DFT results

According to r²SCAN, the (101) surface plane of Sc<sub>5</sub>Ag<sub>4</sub>Zn in P4/mmm (13.2 Å thick film) has a surface energy per unit area of 1.50 J m-2. According to EAM (force field), the (10-10) surface of Ti3Co2Cu in P-3m1 (3.6 Å film) has a surface energy per unit area of 1.99 J m-2. According to MS1, the (001) surface plane of WInO<sub>4</sub> in P2<sub>1</sub>/c (8.0 Å thick film) (remark: doubtful: it includes the strain energy of another functional's geometry) has a surface energy per unit area of 0.85 J m-2. At the BLYP level, the (010) surface plane of RhSbO<sub>4</sub> in P2<sub>1</sub>/c (4.6 Å thick film) (remark: doubtful: it includes the strain energy of another functional's geometry) shows a surface energy per unit area of 0.61 J m-2. According to DFT-LDA, the (10-10) surface of Sc3CoIn3Ge2 in P-62m (12.1 Å film) (remark: doubtful: it includes the strain energy of another functional's geometry) has a surface energy per unit area of 1.18 J m-2. According to WC, the (010) surface plane of ZnSe (zinc selenide) in Pmmn (12.3 Å thick film) (remark: doubtful: it includes the strain energy of another functional's geometry) has a surface energy per unit area of 0.28 J m-2. As measured, ZnSe (F-43m) has a surface energy of 0.6 J/m² ((110) face, fracture energy, fracture experiments). According to PET-OMat-S (machine-learned potential), the (001) surface plane of SrNi<sub>4</sub>P<sub>2</sub> in P4<sub>2</sub>/mnm (3.5 Å thick film) has a surface energy per unit area of 1.02 J m-2. At the GGA-PBEsol level, the (10-10) surface plane of MgScPd<sub>4</sub>Ga<sub>2</sub> in R-3m (3.8 Å thick film) shows a surface energy per unit area of 1.43 J m-2.